According to LC-ωPBE-D3(BJ)/SMD//B3LYP-D4, Ge-H hydrolysis of GeH(GeH₃)(OH)-H by H2O (Ge cluster model, aqueous) (3 further explicit waters, in pure water, direct path with no adduct) (remark: this method missed its lab check; ωB97M-V's barriers for Ge and SiGe are far above those from measured etch rates) has an overall free-energy barrier ΔG‡ (25 °C, largest climb from the reactants or any earlier minimum) of 163.3 kJ/mol and a per-bond log10 TST rate (rate in s⁻¹) in water alone at T = 25 °C of -15.8.
At the ωB97M-V/SMD//B3LYP-D4 level, the breaking of the Ti-O bond in a cluster model of TiO₂, Ti(OH)₃-OTi(OH)₃, on reaction with H₂PO₄⁻ in the aqueous phase (3 further explicit waters, etchant at 1 mol/L, a second alternative to the lowest path found, a path on which the metal first binds the new group) (remark: this method missed its lab check; the metal has fewer neighbors than in many solids, so may react far more easily than its film; the metal may hold too few waters; ωB97M-V's barriers on metals are below measured ones; forms with a further bridge, which can be much lower, were left out) shows an overall free-energy barrier ΔG‡ (25 °C, largest climb from the reactants or any earlier minimum) of 63.2 kJ/mol.
At the LC-ωPBE-D3(BJ)/SMD//B3LYP-D4 level, the aqueous cleavage of the Zr-O bond of Zr(OH)2F-OZr(OH)3 (a cluster model of ZrO2) by H2O2 (keeping its O-O bond) (3 further explicit waters, etchant at 1 mol/L, an alternative to the lowest path found, a path on which the metal first binds the new group) (remark: this method missed its lab check; rough, as a constrained structure stands in for a saddle; the metal has fewer neighbors than in many solids, so may react far more easily than its film; the metal may hold too few waters; ωB97M-V's barriers on metals are below measured ones; forms with a further bridge, which can be much lower, were left out) shows an overall free-energy barrier ΔG‡ (25 °C, largest climb from the reactants or any earlier minimum) of 101.3 kJ/mol.
At the LC-ωPBE-D3(BJ)/SMD//B3LYP-D4 level, the reaction in which aqueous H₂O₂ oxidizes the germanium–germanium bond of the GeH(GeH₃)(SiH₃)-GeH₃ cluster model for SiGe (3 further explicit waters, etchant at 1 mol/L, one-step oxidation) (remark: this method missed its lab check; B3LYP-D4 and ωB97M-V disagree, so the saddle may be misplaced; ωB97M-V's barriers for Ge and SiGe are far above those from measured etch rates) shows an overall free-energy barrier ΔG‡ (25 °C, largest climb from the reactants or any earlier minimum) of 214.0 kJ/mol and a log10 of the pseudo-first-order Eyring rate constant per bond in s⁻¹ at 25 °C and 1 mol/L etchant of -24.7.
At the r²SCAN-D4/SMD//B3LYP-D4 level, the aqueous cleavage of the Si-N bond of Si(NHSiH3)F2-NHSiH3 (a cluster model of silicon nitride) by HF (3 further explicit waters, etchant at 1 mol/L, associative path) (remark: this method missed its lab check; ωB97M-V's Si-N barriers are far below those from measured etch rates) shows an overall free-energy barrier ΔG‡ (25 °C, largest climb from the reactants or any earlier minimum) of 33.5 kJ/mol and a log10 of the pseudo-first-order Eyring rate constant per bond in s⁻¹ at 25 °C and 1 mol/L etchant of 6.9.
At the ωB97M-V/SMD//B3LYP-D4 level, the aqueous-phase oxidation of the germanium–silicon bond in Ge(SiH₃)(OH)₂-SiH₃ (a model cluster for SiGe) using H₂O₂ as the oxidant along with NH₃ (3 further explicit waters, etchant at 1 mol/L, its parts already together, multistep oxidation) (remark: this method missed its lab check; ωB97M-V's barriers for Ge and SiGe are far above those from measured etch rates) shows an overall free-energy barrier ΔG‡ (25 °C, largest climb from the reactants or any earlier minimum) of 65.2 kJ/mol and a common logarithm of the transition-state theory (TST) rate per bond per second with 1 molar pre-associated etchant at 25 °C of 1.4.
At the ωB97M-V/SMD//B3LYP-D4 level, the aqueous oxidation of the Ge-Si bond of GeH3-SiH3 (a cluster model of SiGe) by peracetic acid (3 further explicit waters, etchant at 1 mol/L, an alternative to the lowest path found, multistep oxidation) (remark: this method missed its lab check; ωB97M-V's barriers for Ge and SiGe are far above those from measured etch rates) shows an overall free-energy barrier ΔG‡ (25 °C, largest climb from the reactants or any earlier minimum) of 119.9 kJ/mol.
According to ωB97M-V/C-PCM//B3LYP-D4, the aqueous cleavage of the Ge-Sn bond of GeH2(OH)-SnH3 (a cluster model of GeSn) by water (3 further explicit waters, in pure water, an alternative to the lowest path found, direct path with no adduct) (remark: this method missed its lab check) has an overall free-energy barrier ΔG‡ (25 °C, largest climb from the reactants or any earlier minimum) of 123.6 kJ/mol.
At the ωB97M-V/C-PCM//B3LYP-D4 level, aqueous Si–N bond cleavage by HF₂⁻ at a Si(OH)-NH corner site of the Si₄(NH)₆ cage model of silicon nitride (other corners H-terminated) (3 further explicit waters, etchant at 1 mol/L, an alternative to the lowest path found, associative path) (remark: this method missed its lab check; ωB97M-V's Si-N barriers are far below those from measured etch rates) shows an overall free-energy barrier ΔG‡ (25 °C, largest climb from the reactants or any earlier minimum) of 55.2 kJ/mol.
According to r²SCAN-D4/SMD//B3LYP-D4, F⁻-induced Sc–O bond scission in the Sc₂O₃ model cluster Sc(OH)F(H₂O)-OSc(OH)₂(H₂O) in water (3 further explicit waters, etchant at 1 mol/L, an alternative to the lowest path found, a path on which the metal first binds the new group) (remark: this method missed its lab check; the metal has fewer neighbors than in many solids, so may react far more easily than its film; the metal may hold too few waters; ωB97M-V's barriers on metals are below measured ones; forms with a further bridge, which can be much lower, were left out) has an overall free-energy barrier ΔG‡ (25 °C, largest climb from the reactants or any earlier minimum) of 45.8 kJ/mol.
At the r²SCAN-D4/SMD//B3LYP-D4 level, Si–Cl bond cleavage in SiCl(OH)₂-Cl by H2O in aqueous solution (3 further explicit waters, in pure water, associative path) (remark: this method missed its lab check) shows an overall free-energy barrier ΔG‡ (25 °C, largest climb from the reactants or any earlier minimum) of 35.8 kJ/mol and a per-bond log10 TST rate (rate in s⁻¹) in water alone at T = 25 °C of 6.5.
According to ωB97M-V/C-PCM//B3LYP-D4, the aqueous cleavage of the Ge-H bond of Ge(SiH3)2F-H (a cluster model of SiGe) by HF2⁻ (3 further explicit waters, etchant at 1 mol/L, direct path with no adduct) (remark: this method missed its lab check; ωB97M-V's barriers for Ge and SiGe are far above those from measured etch rates) has an overall free-energy barrier ΔG‡ (25 °C, largest climb from the reactants or any earlier minimum) of 123.1 kJ/mol and a log10 of the pseudo-first-order Eyring rate constant per bond in s⁻¹ at 25 °C and 1 mol/L etchant of -8.8.
At the PBE0-D3(BJ)/SMD//B3LYP-D4 level, the nucleophilic cleavage by F⁻ of the Si–N bond in the Si(OH)₃-N(SiH₃)₂ cluster model of Si3N4 in aqueous media (3 further explicit waters, etchant at 1 mol/L, associative path) (remark: this method missed its lab check; ωB97M-V's Si-N barriers are far below those from measured etch rates) shows an overall free-energy barrier ΔG‡ (25 °C, largest climb from the reactants or any earlier minimum) of 80.5 kJ/mol and a log10 of the pseudo-first-order Eyring rate constant per bond in s⁻¹ at 25 °C and 1 mol/L etchant of -1.3.
At the PBE0-D3(BJ)/SMD//B3LYP-D4 level, the breaking of the Si–O bond by an aqueous OH⁻ ion in a Si(NH₂)(OH)₂-OSiH₃ cluster representing silicon oxynitride (3 further explicit waters, etchant at 1 mol/L, associative path) (remark: this method missed its lab check) shows an overall free-energy barrier ΔG‡ (25 °C, largest climb from the reactants or any earlier minimum) of 48.7 kJ/mol and a log10 of the pseudo-first-order Eyring rate constant per bond in s⁻¹ at 25 °C and 1 mol/L etchant of 4.3.
According to ωB97M-V/SMD//B3LYP-D4, Si–Si bond rupture in aqueous medium with HF₂⁻ as the etching species (silicon represented by the cluster Si(OH)₃–SiH₃) (1 further explicit water, etchant at 1 mol/L, associative path) (remark: this method missed its lab check; with so few waters the separated reactants lie too high, so the etchant seems too reactive) has an overall free-energy barrier ΔG‡ (25 °C, largest climb from the reactants or any earlier minimum) of 48.3 kJ/mol, a log10 of the pseudo-first-order Eyring rate constant per bond in s⁻¹ at 25 °C and 1 mol/L etchant of 4.3 and a log_10 of the second-order transition-state theory rate constant per bond in M⁻¹ s⁻¹ (25 °C, dilute limit) of 4.3.
At the r²SCAN-D4/SMD//B3LYP-D4 level, the Si-Sn oxidation reaction of SiH₂(OH)-SnH₃ (a molecular model of SiGeSn) with aqueous peroxyacetic acid (3 further explicit waters, etchant at 1 mol/L, an alternative to the lowest path found, multistep oxidation) (remark: this method missed its lab check; the vibrations don't confirm a saddle) shows an overall free-energy barrier ΔG‡ (25 °C, largest climb from the reactants or any earlier minimum) of 60.8 kJ/mol.
At the r²SCAN-D4/SMD//B3LYP-D4 level, the aqueous cleavage of the Si-O bond of SiF3-OSi(CH3)3 (a cluster model of a silylated oxide or low-k film) by HF (3 further explicit waters, etchant at 1 mol/L, associative path) (remark: this method missed its lab check) shows an overall free-energy barrier ΔG‡ (25 °C, largest climb from the reactants or any earlier minimum) of 40.3 kJ/mol and a log10 of the pseudo-first-order Eyring rate constant per bond in s⁻¹ at 25 °C and 1 mol/L etchant of 5.7.
According to LC-ωPBE-D3(BJ)/SMD//B3LYP-D4, the oxidation of the Si-Si bond in the silicon cluster model Si(OH)₃-SiH₃ by aqueous H₂O₂/HF (3 further explicit waters, etchant at 1 mol/L, its parts already together, an alternative to the lowest path found, multistep oxidation) (remark: this method missed its lab check) has an overall free-energy barrier ΔG‡ (25 °C, largest climb from the reactants or any earlier minimum) of 125.8 kJ/mol.
According to LC-ωPBE-D3(BJ)/SMD//B3LYP-D4, the oxidation of the Si–H bond in the silicon cluster model Si(SiH₃)₂F–H by peracetic acid in water (3 further explicit waters, etchant at 1 mol/L, multistep oxidation) (remark: this method missed its lab check) has an overall free-energy barrier ΔG‡ (25 °C, largest climb from the reactants or any earlier minimum) of 102.2 kJ/mol and a log10 of the pseudo-first-order Eyring rate constant per bond in s⁻¹ at 25 °C and 1 mol/L etchant of -5.1.
According to ωB97M-V/SMD//B3LYP-D4, the breaking of the Si-O bond in a cluster model of SiO₂, Si(OSiH₃)₂Cl-OSiH₃, on reaction with OH⁻ in the aqueous phase (3 further explicit waters, etchant at 1 mol/L, associative path) (remark: this method missed its lab check) has an overall free-energy barrier ΔG‡ (25 °C, largest climb from the reactants or any earlier minimum) of 59.6 kJ/mol, a log10 of the pseudo-first-order Eyring rate constant per bond in s⁻¹ at 25 °C and 1 mol/L etchant of 2.4 and a log_10 of the second-order transition-state theory rate constant per bond in M⁻¹ s⁻¹ (25 °C, dilute limit) of 2.4.
According to PBE0-D3(BJ)/SMD//B3LYP-D4, Ge-H oxidation of Ge(OH)₃-H by H₂O₂(aq) (3 further explicit waters, etchant at 1 mol/L, an alternative to the lowest path found, multistep oxidation) (remark: this method missed its lab check; ωB97M-V's barriers for Ge and SiGe are far above those from measured etch rates) has an overall free-energy barrier ΔG‡ (25 °C, largest climb from the reactants or any earlier minimum) of 127.6 kJ/mol.
At the ωB97M-V/C-PCM//B3LYP-D4 level, the aqueous reaction Si(NHSiH₃)₂F-NHSiH₃ + H₂F₃⁻ (Si–N scission, SiN_x cluster model) (3 further explicit waters, etchant at 1 mol/L, associative path) (remark: this method missed its lab check; ωB97M-V's Si-N barriers are far below those from measured etch rates) shows an overall free-energy barrier ΔG‡ (25 °C, largest climb from the reactants or any earlier minimum) of 54.9 kJ/mol and a log10 of the pseudo-first-order Eyring rate constant per bond in s⁻¹ at 25 °C and 1 mol/L etchant of 3.2.
According to DLPNO-CCSD(T)/CBS//B3LYP-D4 plus ωB97M-V/SMD solvation, the reaction [B(OH)₂F–F]⁻(aq) + H2O (B–F bond scission) (3 further explicit waters, in pure water, dissociative path) (remark: this method missed its lab check) has an overall free-energy barrier ΔG‡ (25 °C, largest climb from the reactants or any earlier minimum) of 64.4 kJ/mol and a per-bond log10 TST rate (rate in s⁻¹) in water alone at T = 25 °C of 1.5.
According to PBE0-D3(BJ)/SMD//B3LYP-D4, the aqueous cleavage of the Si-Si bond of Si(AsH2)(SiH3)(OH)-SiH3 (a cluster model of silicon with arsenic) by water (3 further explicit waters, in pure water, an alternative to the lowest path found, associative path) (remark: this method missed its lab check) has an overall free-energy barrier ΔG‡ (25 °C, largest climb from the reactants or any earlier minimum) of 106.1 kJ/mol.